ωB97M-V/C-PCM//B3LYP-D4 gives the aqueous cleavage of the Si-N bond of Si(NH2)2(OH)-NHSiH3 (a cluster model of silicon nitride) by F⁻ with NH4⁺ (3 further explicit waters, etchant at 1 mol/L, its parts already together, an alternative to the lowest path found, associative path) (remark: this method missed its lab check; ωB97M-V's Si-N barriers are far below those from measured etch rates) a ΔG‡(25 °C, largest rise from reactants or any earlier minimum) of 61.2 kJ/mol. scalar-relativistic r2SCAN gives an isolated pair of neutral Cu and Ge atoms (lowest electronic state found, relative to the separate atoms) (remark: not checked against measurements) an E_int at R = 0.25 Å of 9544.0 eV, an E_int at R = 0.3 Å of 6258.3 eV, an E_int at R = 0.35 Å of 4196.0 eV, an E_int at R = 0.4 Å of 2834.2 eV, an E_int at R = 0.45 Å of 1984.9 eV and an E_int at R = 0.5 Å of 1439.7 eV. HSE06 on r2SCAN geometries gives a Ga atom (bonded to 5 O at 1.83 to 1.99 Å) in amorphous In-Ga-Zn oxide (In:Ga:Zn = 1:2:1) (defect-free, quenched sample 1) (remark: such values missed their lab check; a learned potential made the glass) a NQCC C_Q for Ga-71 of 8.3 MHz. rev-vdW-DF2 gives C6H6(ad) → cyclo-CCHCHCHCHCH(ad) + H(ad) on tungsten (110) a dTS(C-H), breaking bond of 1.68 Å, a magnitude of the TS imaginary frequency with the slab atoms held fixed of 1077 1/cm, a net Bader charge on the adsorbate in the activated complex of -1.19 e and a zero-point energy correction to the forward activation energy of -0.17 eV. PBEsol ΔSCF on r2SCAN+rVV10 geometries gives a surface Si atom (bonded to 3 Si, and to O of the adsorbate; 0.3 Å below the adsorbate-free surface's top heavy atom; one of 2 alike) beside reacted acetylacetone (enol) (split into C5H7O (on Si) and OH (on Si)) on clean (100) surface of silicon with p(2×2) ordering of buckled dimers (coverage 0.85 × 10¹⁴ cm⁻²) (remark: other products may be lower) a Si 2p3/2 BE (vs. E_vac of the adsorbate-free surface, one-point calibration to experiment) of 105.07 eV and a Si 2p3/2 relative binding energy (substrate line set to zero) of 0.73 eV. PBEsol on HSE06 geometries predicts that Mg on Si's site next to O on N's site in beta-Si3N4 (P63/m) (charge +1, spin 1, on the N site with 3 Si at a mean 1.74 Å, about C1 symmetry, nucleus: Si with 4 N at 1.72 to 1.74 Å, 4.11 Å from the atom with the most spin, mean of 2 alike) (remark: the isotropic part lacks core polarization) has an isotropic hyperfine constant a(²⁹Si) of 8.74 MHz and an anisotropic ²⁹Si hyperfine constant b (A∥ = a + 2b) of 0.03 MHz. B2GP-PLYP-D3(BJ)//ωB97X-D3(BJ) gives the gas-phase dissociation AlMe(NH2) → AlMe + NH2 (remark: not checked against measurements) a D_0 of 3.00 eV. DFT (PBEsol) gives the band of the bend of OH bonded to Si (mixed with the motion of the slab's own bonds; the lower in wavenumber of 2 such; one mode per cell) at the reacting site after the step O-H* + SiH2I2 → O-SiH2I* + HI on α-cristobalite SiO2(101) with 4.9 single silanols per nm² (1.6 nm² cell) (remark: such values missed their lab check in r2SCAN+rVV10; the product may have lower forms; less sure, as it couples to atoms that were held) a harmonic vibrational wavenumber ν̃ of 808 1/cm. r2SCAN (VASP) gives interstitial H at the (110) antiphase boundary in cubic gallium phosphide (F-43m, cubic) (boundary laterally shifted from the ideal geometry, q = +1, referenced to the defect's lowest-energy bulk site) (remark: not checked against measurements) a segregation energy at a site with 1 phosphorus neighbours, 4.0 Å from the fault centre of 0.019 eV, a segregation energy at a site with 1 phosphorus neighbours, 4.8 Å from the fault centre of 0.037 eV, a segregation energy at a site with 1 phosphorus neighbours, 6.8 Å from the fault centre of 0.055 eV, a segregation energy at a site with 1 phosphorus neighbours, 7.8 Å from the fault centre of 0.048 eV and a segregation energy at a site with 1 phosphorus neighbours, 8.7 Å from the fault centre of 0.483 eV. transition-state theory on rev-vdW-DF2//r2SCAN+rVV10 gives the reaction O-H* + Ru(chd)(CO)3 → O-Ru(CO)3(chd·H)* (Ru(chd)(CO)3 = tricarbonyl(1,3-cyclohexadiene)ruthenium) on non-crystalline HfO2 with 6.7 surface OH groups per square nanometer (surface cell area 1.19 nm², p = 10 Pa) (remark: this method missed its lab check on sticking probabilities; a lower path may exist; one patch of a glass that a learned potential made; with estimated vibrations) a log10[k(250 °C)/s⁻¹] for the adsorbed precursor state reacting of -8.2. HSE06 hybrid DFT predicts that P42/nmc HfO2 containing 3.12 cation% Sn and non-compensating O vacancies on 3.12% of the O sublattice (relaxed lattice parameters and positions (zero stress), one Hf31SnO62 SQS, no configurational averaging) (remark: not checked against measurements; the tetragonal cell is distorted, and is tetragonal only on average) has a shortest cell edge in the pseudocubic setting of 5.064 Å, a median of the three pseudocubic lattice parameters of 5.092 Å and a length of the longest pseudocubic cell edge of 5.204 Å. DFT-LDA gives a single-layer NbOI2 sheet with the NbOI2-type lattice (relaxed from an initially polar configuration at a biaxial strain of -4%) (remark: not checked against measurements; it has no polar well) a lattice constant along the metal-oxygen chain axis of 3.680 Å, a lattice constant along the halogen-bridged axis of 7.106 Å, a vertical centre-to-centre distance between the highest and lowest atoms of 4.59 Å, a metal dimerization (long minus short metal-metal distance across the halogen bridges) of 1.129 Å, a 2D stress along the metal-oxygen chain axis (positive if tensile) of -9.80 N/m and a 2D stress along the halogen-bridged axis (positive if tensile) of -3.22 N/m. HSE06 (partly with r2SCAN force constants) + T-matrix and Boltzmann transport predicts that P on Al's site in wurtzite AlN (P63mc) (neutral, 1e20 defects/cm³, 300 K, relaxation-time approximation) (remark: the same calculation in r2SCAN missed its lab check) has a frequency below which phonons contribute 50% of κL of 3.9 THz and a MFP below which phonons contribute 50% of the lattice thermal conductivity of 190 nm. ωB97X-D3(BJ) predicts that gaseous AlCl(OSiH3) (name: chloro(siloxo)aluminium) has an Al Hirshfeld charge of 0.49 e, a Cl Hirshfeld charge of -0.22 e, a Hirshfeld charge on the siloxo ligand of -0.27 e, a Hirshfeld spin population on the Al atom of 0.82, a Hirshfeld spin population on the Cl atom of 0.11 and a Hirshfeld spin population on the siloxo ligand of 0.07. HSE06 on r2SCAN geometries gives an H atom (of a hydroxyl; nearest O at 0.967 and 2.33 Å; its O has In at 2.16 Å (which has 5 O), In at 2.33 Å (5 O), In at 2.34 Å (6 O)) at interstitial H (charge +1; as a hydroxyl; nearest metals In at 2.7 Å, In at 2.7 Å, In at 2.7 Å, In at 2.8 Å and In at 2.9 Å) in amorphous-phase In2O3 (remark: such values missed their lab check, which had only other elements; a learned potential made the glass) a ²H quadrupolar coupling constant (C_Q) of 0.299 MHz and a η (EFG) of 0.03. B2GP-PLYP-D3(BJ)//ωB97X-D3(BJ) gives the gas-phase ion-pair formation e⁻ + MoCpCl(CO) → MoCp(CO)⁺ + Cl⁻ + e⁻ (remark: not checked against measurements) a thermodynamic energy threshold E_thr at 0 K of 7.40 eV.